{"formula": "nickel aluminate spinel", "case": "As replacing Al, doped with 6.25% arsenic", "xc": "DFT-PBEsol", "density of electronic states g(E) within roughly 0.4 eV on either side of the Fermi level [states/eV per atom]": 0.420, "spin polarisation in the vicinity of the Fermi level [%]": -94.20, "cell spin magnetic moment [μ_B]": 16, "largest single-site spin moment (m_max) [μ_B]": 1.539}
{"formula": "TaMnNi5Rh", "sg": "Pmmm", "xc": "PBEsol+SOC", "density of electronic states g(E) within roughly 0.4 eV on either side of the Fermi level [states/eV per atom]": 0.851, "largest single-site spin moment (m_max) [μ_B]": 3.386, "largest absolute orbital contribution to an atom's magnetic moment [μ_B]": 0.032}